DFT results

[r²SCAN] CoNi2Ga3 in P4/mmm (remark: without LO-TO splitting): highest Γ-point phonon frequency = 239 cm^-1
[r²SCAN] Sn4SiGe5 in Imm2, -3% biaxial strain in the (010) plane: D(E) averaged from about 0.2 eV below to about 0.2 eV above EF = 0.077 states/eV per atom, strain energy per atom = 18.55 meV per atom, average in-plane stress (tensile positive) = -3.634 GPa
[HSE06] V5Cu in Cmmm: D(E) averaged from about 0.2 eV below to about 0.2 eV above EF = 0.799 states/eV per atom
[r²SCAN] AgNiSi2Sr in F222, no. 22: unit cell dimension a = 6.035 Å, lattice constant b = 6.051 Å, lattice parameter c = 9.968 Å, mass per unit volume = 5.663 g/cm^3, average nearest-neighbor distance = 2.625 Å, mean interatomic distance between strontium and its 16 nearest neighbouring atoms = 3.271 Å